DFT results

Calculations on the orthorhombic LaTaO4 (110) surface (3.8 Å thin film) with GAM (remark: doubtful: it includes the strain energy of another functional's geometry) yield a surface energy of 0.58 J/m2.

Calculations on K2Sc2Bi2Se [I4/mmm] with HSE06 yield a density of states within about 0.4 eV of the Fermi level of 0.176 states/eV per atom.

With PBEsol, we obtain for the MnNi3 (100) surface [I4/mmm, #139] (8.8 Å thin film) a magnetic moment of 1.22 μB/atom.

With r²SCAN+SOC, we obtain for a neutral Mo vacancy (site 2 of 2) in ZnMoO4 [C2/m] (24-atom cell, from the pure elements) a formation energy of 11.25 eV.

Calculations on ordered LuAl0.25Ga0.75C [Cm, #8] with HSE06 yield a formation energy of -0.46 eV/atom.

With PBEsol, we obtain for a neutral Ir vacancy in HfIrRhSn [I-4m2] (32-atom cell, from the pure elements) a formation energy of 1.41 eV.

Calculations on Cd at the Al position (site 3 of 3) in Ag3InAl2Se6 [I-4, #82] (1 of 4 replaced) with PBEsol yield a calculated widest gap near the Fermi level of 0.502 eV and a calculated gap between filled and empty levels of 0.000 eV.

With r2SCAN, we obtain for the Na6CdGe2 (010) surface [C2/m, #12] (5.2 Å thin film) a density of states within about 0.2 eV of the Fermi level of 0.212 states/eV per atom.

Calculations on a neutral vacancy on the O sublattice (site 3 of 4) in KSO4 [P-1, #2] (simulation box of 24 atoms) with GW (G0W0 from r²SCAN) yield a calculated widest gap near the Fermi level of 7.627 eV and a calculated gap between filled and empty levels of 7.627 eV.

With HSEsol, we obtain for MnRh3Ga2 [P-3m1, #164] a calculated band gap of 0.00 eV.

With r2SCAN, we obtain for Se substituting for Nb in fergusonite YNbO4 [C2/c] (1 in 4) a net spin moment of the cell of 1 μB and a largest spin moment on one atom of 0.272 μB.

Calculations on Zn at the In position (site 1 of 3) in AuInBi [P3m1, #156] (1 of 12 replaced) with optB88-vdW yield a density of states within about 0.4 eV of the Fermi level of 0.403 states/eV per atom.

With LDA, we obtain for the ordered Mg0.25Cd0.25Zn0.5Te (11-20) surface [R3m, #160] (4.4 Å thin film) a calculated band gap of 2.57 eV.

With PBEsol, we obtain for neutral Ge on the Mn site (site 3 of 3) in La2Mn3ZnGe4 [P-4m2, #115] (simulation box of 30 atoms) a mean outward shift of the defect site's first shell of neighbours of 0.115 Å and a largest shift of a host atom of 0.124 Å.

Calculations on A15 Nb3Te with r²SCAN+SOC yield a density of states within about 0.4 eV of the Fermi level of 0.512 states/eV per atom.

With PET-OMAD-S (machine-learned potential), we obtain for Y2Pt2Bi [P4/mbm, #127] a shear modulus (Hill average) of 38.61 GPa, a Young's modulus (Hill average) of 102.8 GPa, an elastic constant C11 of 149.3 GPa, an elastic constant C12 of 90.13 GPa, an elastic constant C13 of 76.48 GPa and an elastic constant C33 of 134.0 GPa.

Calculations on neutral Co on the Al site in FeCo2Al4 [I4/mmm, #139] (relative to the pure elements, supercell of 28 atoms) with LDA (remark: doubtful: it includes the strain energy of another functional's geometry) yield a formation energy of 1.72 eV.

With PBEsol, we obtain for W at the Cr position in CrPd2Au [P4/mmm, #123] (1 of 8 replaced) a density of states within about 0.4 eV of the Fermi level of 0.771 states/eV per atom, a spin polarisation near the Fermi level of 77.54 %, a net spin moment of the cell of 25.67 μB and a largest spin moment on one atom of 3.403 μB.

Calculations on the (110) surface of vacancy-ordered double perovskite Rb2PdBr6 [Fm-3m] (14.6 Å film) with TASK yield an electron affinity of 5.65 eV.

Calculations on Si substituting for In (site 1 of 8) in In4P3As [Pm] (1 in 16) with MVS (remark: doubtful) yield a net spin moment of the cell of 0.407 μB and a largest spin moment on one atom of 0.050 μB.

With r2SCAN, we obtain for the rock-salt TmAs (110) surface [Fm-3m, #225] (6.1 Å thin film) (remark: doubtful) a density of states within about 0.2 eV of the Fermi level of 1.460 states/eV per atom.

With r2SCAN, we obtain for MnCo2Al [Fm-3m] a density of states within about 0.4 eV of the Fermi level of 0.690 states/eV per atom, a spin polarisation near the Fermi level of 32.32 % and a largest spin moment on one atom of 2.903 μB.

Calculations on a neutral vacancy on the Zn sublattice (site 1 of 2) in ordered Mg0.375Cd0.375Zn0.25S [P-4, #81] (relative to the pure elements, supercell of 32 atoms) with MACE-MPA-0 (machine-learned potential) yield a formation energy of 3.41 eV.

Calculations on the ZrTaAg (100) surface [P4/nmm, #129] (6.8 Å thin film) with r2SCAN yield a work function of 3.66 eV.

With WC, we obtain for a neutral C interstitial in Ca2La2Ru [P4/mmm, #123] (relative to the pure elements, supercell of 30 atoms) (remark: doubtful: it includes the strain energy of another functional's geometry) a formation energy of -0.14 eV.

Calculations on the ordered In0.2Al0.8As0.8Sb0.2 (11-20) surface [R3m, #160] (8.3 Å thin film) with PBEsol yield an ionization potential of 5.15 eV.

Calculations on a neutral vacancy on the W sublattice (site 2 of 2) in TiNbW2N4 [Amm2, #38] (simulation box of 24 atoms) with HSE06 yield a density of states within about 0.4 eV of the Fermi level of 0.159 states/eV per atom.

Calculations on AgCuAl2S4 [I-42m] with r²SCAN+D3(BJ)-ATM yield a hole mass (harmonic mean over directions) of 0.704 m_e.

Calculations on Pb at the Na position in double perovskite NaMgLaWO6 [C2/m, #12] (1 of 4 replaced) with HSE06 yield a calculated widest gap near the Fermi level of 3.740 eV, a calculated gap between filled and empty levels of 0.000 eV, a net spin moment of the cell of 1 μB and a largest spin moment on one atom of 0.213 μB.

Calculations on a 2D sheet of o-SiP2 [Pnma, #62] (N = 3 layers) with HISS yield an electron affinity of 3.99 eV.

Calculations on CrB-type ScSi with HISS yield a density of states within about 0.4 eV of the Fermi level of 0.375 states/eV per atom.

Calculations on the alpha-CaF2 (311) surface (4.9 Å thin film) with HSE06 yield a mean distance to the nearest neighbour of 2.148 Å, a distance between the film's outermost nuclei of 3.710 Å and a shortest distance between two atoms of 2.099 Å.